Simulation summary

a (001)-oriented cubic CaZrF6 surface (4.3 Å slab) was studied in PBEsol, where its electron affinity (EA) equals 2.71 eV.
Within SCAN, a two-dimensional crystal of MgSb2F8 in C2/m (layer number N = 1) is found to have an electron affinity (EA) of 1.34 eV.
a (100)-oriented Cs5AuBr4 surface in I4/mmm (10.2 Å slab) was studied in HSE12, where its electron affinity (EA) equals 1.30 eV.
a (110)-oriented Cd2SPo surface in I-42d (4.4 Å slab) was studied in HSE06, where its electron affinity (EA) equals 3.30 eV.
The (11-20) surface of RbCaCl3 in R3c (15.1 Å film) was studied in BEEF-vdW, where its electron affinity (EA) equals 2.67 eV.
Within vdW-DF3-opt2, a (11-20)-oriented InAl3N2As2 surface in P3m1 (9.1 Å slab) is found to have an electron affinity (EA) of 4.85 eV.
Within r2SCAN, a (010)-oriented Al5As3Sb2 surface in Cm (8.3 Å slab) is found to have an electron affinity (EA) of 4.13 eV.
Within PBEsol, a (110)-oriented Li2CaI4 surface in C2/m (13.0 Å slab) is found to have an electron affinity (EA) of 2.73 eV.